First-principles data

[HSE06] sodium interstitial defect at the interface of SiO2 with silicon (001), abrupt model, 1.69×10¹⁴ per cm² (remark: energies inside the insulator are largely the cost of charging the slab; a lone dopant may differ; an idealized interface; this method failed its lab check): E(interstitial in Si interior) − E(main interface site) = 2.09 eV, relative energy of the interface interstitial (main interface site as zero) = 0.00 eV
[r2SCAN] Co substituting for Ti at the C54-TiSi2(311)/Si(111) interface, 1.3×10¹⁴ per cm² (remark: another sort of site lies lower; the contact is strongly strained; an idealized interface; this method failed its lab check): E(interstitial in Si interior) − E(main interface site) = 2.37 eV, relative energy E_rel on a lattice site in the 1st atomic plane of Si (main interface site taken as zero) = -0.37 eV, ΔE of X_Ti in the first C54-TiSi2 atomic layer vs. the main interface site = 0.00 eV, impurity energy on the titanium sublattice deep inside the C54-TiSi2 layer, measured from the main interface site = 1.66 eV, ΔE of the interstitial in bulk C54 TiSi2, referenced to the main interface site = 0.77 eV
[HSE06] Se in place of Si at the interface of NiSi(100) on Si(111), 1.3×10¹⁴ per cm² (remark: the contact is strongly strained; an idealized interface; the same calculation in r2SCAN failed its lab check): ΔE vs. main interface site (Si site, Si interior) = 1.68 eV, substitutional impurity energy in the third atomic plane of silicon, referenced to the principal interface site = 0.75 eV, relative energy E_rel on a lattice site in the 1st atomic plane of Si (main interface site taken as zero) = 0.00 eV, energy for Si-site substitution in the NiSi interior with respect to the main interfacial site = 1.20 eV
[r2SCAN] PtSi(110)//Si0.5Ge0.5(111) interface, Ga on Ge/Si site, 1.25×10¹⁴ per cm² (remark: an idealized interface; this method failed its lab check): energy for Ge-site substitution in the Si0.5Ge0.5 interior with respect to the main interfacial site = 0.78 eV, energy for Si-site substitution in the Si0.5Ge0.5 interior with respect to the main interfacial site = 0.75 eV, energy at the Si site in the sixth atomic layer of Si0.5Ge0.5 relative to the main interface site = 0.74 eV, energy to move the dopant from the main interface site to the Si site in the third atomic layer of Si0.5Ge0.5 = 0.67 eV, impurity energy on the Ge sublattice in the first atomic plane of Si0.5Ge0.5, referenced to the principal interfacial site = 0.71 eV, energy to move the dopant from the main interface site to the Si site in the third atomic layer of PtSi = 0.07 eV
[HSE06] W in place of Mo at the interface of MoSi2(110) on Si(001), 1.12×10¹⁴ per cm² (remark: an idealized interface; the same calculation in r2SCAN failed its lab check): ΔE (substituting for Mo in MoSi2 atomic layer 2, relative to the main interface site) = -0.01 eV, energy for Mo-site substitution in the MoSi2 interior with respect to the main interfacial site = 0.04 eV
[r2SCAN] potassium interstitial defect at the interface of SiO2 with silicon (001), abrupt model, 1.69×10¹⁴ per cm² (remark: energies inside the insulator are largely the cost of charging the slab; a lone dopant may differ; an idealized interface; this method failed its lab check): E(interstitial in Si interior) − E(main interface site) = 4.60 eV, relative energy of the interface interstitial (main interface site as zero) = 0.00 eV, energy of an interstitial in bulk SiO2 relative to the main interface site = 0.14 eV
[r2SCAN] Se substituting for Si at the Er3Si5(11-21)/Si(001) interface, 1.69×10¹⁴ per cm² (remark: another sort of site lies lower; a lone dopant may differ; an idealized interface; this method failed its lab check): ΔE vs. main interface site (Si site, Si interior) = 2.60 eV, ΔE (substituting for Si in Si atomic layer 7, with respect to the main interfacial site) = 2.56 eV, substitutional impurity energy in the third atomic plane of silicon, referenced to the principal interface site = 1.86 eV, relative energy E_rel on a lattice site in the 1st atomic plane of Si (main interface site taken as zero) = 0.72 eV, impurity energy on the Si sublattice in the first atomic plane of Er3Si5, referenced to the principal interfacial site = 0.00 eV, relative energy of the interface interstitial (main interface site as zero) = -0.12 eV
[r2SCAN] interstitial hydrogen segregated at the TiGe2(010)/Ge(001) interface, 1.24×10¹⁴ per cm² (remark: another sort of site lies lower; the contact is strongly strained; an idealized interface; this method failed its lab check): E(interstitial in Ge interior) − E(main interface site) = 1.60 eV, impurity energy on the Ge sublattice in the first atomic plane of TiGe2, referenced to the principal interfacial site = -0.16 eV, relative energy of the interface interstitial (main interface site as zero) = 0.00 eV, energy of an interstitial in bulk TiGe2 relative to the main interface site = 0.39 eV
[HSE06] Co in place of Ni at the interface of NiSi2(001) on Si(001), 1.69×10¹⁴ per cm² (remark: an idealized interface; the same calculation in r2SCAN failed its lab check): energy to move the dopant from the main interface site to the Ni site in the third atomic layer of NiSi2 = 0.00 eV, energy for Ni-site substitution in the NiSi2 interior with respect to the main interfacial site = -0.17 eV
[HSE06] GeO2 on Ge(001) with Sb incorporated on Ge sites at the interface, 1.55×10¹⁴ per cm² (remark: energies inside the oxide are probably several eV too high; an idealized interface; this method failed its lab check): ΔE vs. main interface site (Ge site, Ge interior) = -0.01 eV, dopant energy on the Ge lattice site in the second Ge atomic layer from the interface, relative to the primary interface site = 0.00 eV, energy for Ge-site substitution in the GeO2 interior with respect to the main interfacial site = 1.49 eV
[r2SCAN] Be-for-Ga or Be-for-In substitution at the heterointerface of In0.25Ga0.75N on (0001)-oriented GaN, 2.85×10¹⁴ per cm²: energy for Ga-site substitution in the GaN interior with respect to the main interfacial site = 0.23 eV, ΔE vs. main interface site (replacing Ga, GaN atomic layer 5) = 0.22 eV, energy to move the dopant from the main interface site to the Ga site in the third atomic layer of GaN = 0.23 eV, impurity energy on the Ga sublattice in the first atomic plane of GaN, referenced to the principal interfacial site = 0.17 eV, ΔE (substituting for Ga in In0.25Ga0.75N atomic layer 2, relative to the main interface site) = 0.00 eV, energy for Ga-site substitution in the In0.25Ga0.75N interior with respect to the main interfacial site = -0.12 eV
[HSE06] Mn replacing Al, Ga or In at the interface of In0.5Al0.5As grown on (001) In0.5Ga0.5As, 1.44×10¹⁴ per cm²: energy for Ga-site substitution in the In0.5Ga0.5As interior with respect to the main interfacial site = -0.02 eV, impurity energy on the Ga sublattice in the fourth atomic plane of In0.5Ga0.5As, referenced to the principal interfacial site = 0.00 eV, ΔE (substituting for Ga in In0.5Ga0.5As atomic layer 2, relative to the main interface site) = 0.00 eV, energy for Al-site substitution in the In0.5Al0.5As interior with respect to the main interfacial site = 0.07 eV
[r2SCAN] Cl_i at the In0.25Ga0.75As/GaAs(001) heterointerface, 1.56×10¹⁴ per cm²: energy of an interstitial in bulk GaAs relative to the main interface site = 0.46 eV, relative energy of the interface interstitial (main interface site as zero) = 0.00 eV, energy of an interstitial in bulk In0.25Ga0.75As relative to the main interface site = -0.07 eV
[HSE06] Sn_Si substitutional defect at the C54 TiSi2(010)/Si(001) interface, 1.35×10¹⁴ per cm² (remark: the contact is strongly strained; an idealized interface; the same calculation in r2SCAN failed its lab check): ΔE vs. main interface site (Si site, Si interior) = 0.49 eV, substitutional impurity energy in the third atomic plane of silicon, referenced to the principal interface site = 0.27 eV, dopant energy on the Si lattice site in the second Si atomic layer from the interface, relative to the primary interface site = 0.00 eV, relative energy E_rel on a lattice site in the 1st atomic plane of Si (main interface site taken as zero) = 0.08 eV, impurity energy on the silicon sublattice deep inside the C54-TiSi2 layer, measured from the main interface site = 0.89 eV
[r2SCAN] interfacial H interstitial in the graded model of SiO2 on Si(111), 1.95×10¹⁴ per cm² (remark: another sort of site lies lower; energies inside the oxide are probably several eV too high; an idealized interface; this method failed its lab check): E(interstitial in Si interior) − E(main interface site) = 0.15 eV, relative energy of the interface interstitial (main interface site as zero) = 0.00 eV, substitutional site energy on the O site at the interface, relative to the main interface site = -0.76 eV, energy of an interstitial in bulk SiO2 relative to the main interface site = 0.70 eV, energy for O-site substitution in the SiO2 interior with respect to the main interfacial site = 0.62 eV
[HSE06] In0.25Ga0.75As/GaAs(001) heterostructure with an interfacial As atom replaced by Te, 1.56×10¹⁴ per cm²: energy for As-site substitution in the GaAs interior with respect to the main interfacial site = 0.07 eV, ΔE (substituting for As in GaAs atomic layer 2, relative to the main interface site) = 0.03 eV, impurity energy on the As sublattice in the first atomic plane of In0.25Ga0.75As, referenced to the principal interfacial site = 0.00 eV, energy for As-site substitution in the In0.25Ga0.75As interior with respect to the main interfacial site = -0.05 eV